| Formula | Symmetry | Functional | Remark | Result |
|---|---|---|---|---|
| Mg6S2Se3Te | #6 | r2SCAN | - | mh* (harmonic average over directions) 0.586 m0 |
| Pb4SnS4Se | I4mm | PBE | - | mh* (harmonic average over directions) 0.233 m0 |
| InGa3Al2P6 | #1 | r2SCAN | - | mh* (harmonic average over directions) 0.273 m0; excess enthalpy over a mechanical mixture of Imm2 Ga2AlP3 and Imm2 In2AlP3 8.348 meV per atom |
| ScGaAlInO6 | R3 | RPBE | - | mh* (harmonic average over directions) 1.691 m0 |
| Mg2GeSiN4 | Pc | PBEsol | - | mh* (harmonic average over directions) 1.535 m0; polycrystalline shear modulus in the Voigt-Reuss-Hill approximation 92.88 GPa; E_Hill 234.9 GPa |
| InTeI | #14 | r2SCAN+D3(BJ) | - | mh* (harmonic average over directions) 0.585 m0 |
| Cd3ZnS2Te2 | Cmm2 | PBE+D4 | - | mh* (harmonic average over directions) 0.184 m0 |
| NiTiCl6 | R3 | rev-vdW-DF2 | doubtful | mh* (harmonic average over directions) 3.685 m0 |